Simulation summary

formula	system	method	remark	defect-induced Si 2p BE shift in the initial-state approximation (one atom, 3.0 Å from the defect center) [eV]	defect-induced O 1s BE shift in the initial-state approximation (one atom, 3.1 Å from the defect center) [eV]	defect-induced Si 2p core-level binding energy shift (initial-state approximation, mean of 4 atoms at 3.1 Å from the defect centre) [eV]	defect-induced Si 2p BE shift in the initial-state approximation (one atom, 3.2 Å from the defect center) [eV]	defect-induced O 1s BE shift in the initial-state approximation (one atom, 3.3 Å from the defect center) [eV]	defect-induced Si 2p core-level binding energy shift (initial-state approximation, mean of 3 atoms at 3.3 Å from the defect centre) [eV]
SiO2 on 4H-SiC(11-20)	Si vacancy with added 2 H (charge 0; 2.1 Å into the 4H-SiC from the interface; nearest its centre are H at 0.8 Å, H at 0.9 Å and C at 1.8 Å) in a stack	PBEsol on HSE06 geometries	atoms' shifts narrowly missed their lab check; one small model of the interface	-0.19	-0.07	-0.12	-0.09	-0.06	-0.13